First-principles data

Formula, Symmetry, System, Functional, Remark, Result, measured
zinc-blende titanium monocarbide, "F-43m, No. 216", "point defect Ti_i^{0}, supercell of 54 atoms", HSEsol, "doubtful: the moment doesn't fit the electron count, so bands are partly filled on this k-mesh", calculated largest gap near E_F 0.314 eV; calculated energy gap between occupied and unoccupied states 0.000 eV; total spin magnetic moment of the cell 3.75 Bohr magnetons; largest on-site spin moment 0.426 Bohr magnetons, -
wurtzite cadmium sulphide, -, "point defect P_S, 1-in-18 doping, with +0.75% equibiaxial strain parallel to (0001)", GGA-PBE, doubtful, total spin magnetic moment of the cell 0.250 Bohr magnetons; largest on-site spin moment 0.065 Bohr magnetons, -
Cd2Ca2SbAsI2, "Fmm2, No. 42", -, GGA-PBE, -, bulk elastic modulus 16 GPa, -
magnesium metasilicate ilmenite (0001), -, 18.3 Å thin film, HSE06@PBE, -, calculated minimum direct energy gap 5.548 eV, "bulk MgSiO3 (enstatite, Pbca): band gap 8.8 eV (300 K, normal-incidence specular reflectance)"
CaSr2F6, "P-3m1, No. 164", -, GLLB-SC, doubtful, orientationally averaged effective hole mass (harmonic average) 3.582 m₀, -
ordered In0.5Ga0.5S, "P-3m1, No. 164", -, PBE0@PBE, -, calculated band gap 2.5 eV, -
NaLiTaNbO6, C2, -, MACE-MPA-0 (machine-learned potential), -, maximum zone-centre phonon frequency ω_max of the modelled cell 735.3 cm^-1, -
Ti2Hf, "C2/m, No. 12", -, r²SCAN, -, electronic density of states near the Fermi level (within about 0.2 eV) 0.937 states/eV per atom, -